Simulation summary

compound; symmetry; case; functional; result
SnSi4C3Ge2; Cm; -; GGA-PBEsol; electronic DOS in a window of about ±0.4 eV centered on the Fermi energy 0.133 states/eV per atom
cubic K2SiF6; Fm-3m; (110) surface, 5.7 Å film; r2SCAN+D4; electron affinity (EA) 0.81 eV